Simulation summary

Task: estimate the HSE06//r²SCAN+rVV10 result for the initially bare anatase TiO2(001) surface at an adsorbed HCl coverage of 0.8 nm⁻² (1.28 nm² surface cell) (remark: a rebuilt layer, which a real surface needn't reach; the starting surface has a lower form).
Answer: energy of the highest occupied electronic state in the slab's upper half, with the vacuum level at zero -8.16 eV and CBM of the slab's upper half vs. vacuum -4.57 eV